Computed values

At the r2SCAN meta-GGA level, a neutral Ti vacancy in DyTiSi (P4/nmm) (remark: 4f moments left out) shows a ΔM_tot per vacancy of 1.07 μB. According to HSE06 hybrid DFT, chalcopyrite AgInTe2 (no spin) has a formation energy per atom of -0.42 eV per atom. Measurements on AgInTe2 (I-42d) find a formation enthalpy of -123 kJ/mol. According to r2SCAN meta-GGA, a (20-1)-oriented surface of BFeMn (C2/m) has an E_surf of 2.44 J/m2. According to r2SCAN meta-GGA, Fe3IrZr2 (P63/mmc) has a calculated density of 9.87 g/cm^3, an energy relative to competing phases of 25 meV per atom, an atomisation energy per atom of 5.82 eV per atom and a DOS at the Fermi level of 0.64 per eV per atom. At the r2SCAN+rVV10 level, a (311)-oriented surface of full-Heusler GeRu2Ti shows an E_surf of 3.20 J/m2. At the r2SCAN meta-GGA level, the point defect Zn_i in AlNZr2 MAX phase shows a Zn binding energy (one added atom) of 0.31 eV, a voltage on addition of one Zn atom of 0.15 V, a change in cell volume induced by one extra zinc atom of 6.8 Å^3 and a change in total magnetization of the cell upon insertion of one Zn atom of 0.00 μB. At the r2SCAN+rVV10 level, the (110) surface of ThRu3C (Pm-3m) shows a work function φ of 3.88 eV. According to r2SCAN meta-GGA, a (001)-oriented surface of Fe3Ni3Pt2 (Pmmm) has an E_surf of 2.46 J/m2. At the HSE06 hybrid DFT level, AgIn2NaSe4 (I-4) shows a calculated electronic band gap of 1.61 eV. According to r2SCAN meta-GGA, Co3La2 (Cmce) has a formation energy per atom of -0.02 eV per atom. At the r2SCAN+U level, a neutral O vacancy in ilmenite-type NiMnO3 (R-3) shows a ΔM_tot per vacancy of 2 μB. At the r2SCAN, against HSE06's band edges level, the point defect Pb_Bi in Bi7O18Ta3 (C2/m) shows a defect donor level below the conduction band edge of 2.54 eV, an energy separation between the deepest defect level and the nearest band edge of 1.00 eV and a depth of the impurity acceptor level above the top of the valence band of 1.00 eV. At the r2SCAN+rVV10 level, a (0001)-oriented surface of IrNaSe2 (R-3m) (remark: may be polar) shows an E_surf of 1.07 J/m2. At the BEEF-vdW, on RPBE's structures level, a (01-12)-oriented surface of N8Sc5Zr3 (R-3m) shows an energy of adsorption Ead of oxygen at the BEEF-vdW level of -0.32 eV. According to r2SCAN meta-GGA, Ti2NbTl (P4/mmm) has a calculated density of 8.81 g/cm^3, an energy relative to competing phases of -12 meV per atom, an atomisation energy per atom of 4.53 eV per atom and a DOS at the Fermi level of 0.91 per eV per atom. According to r2SCAN meta-GGA, a (112)-oriented surface of Fe7Ga (I4/mmm) has an E_surf of 2.32 J/m2.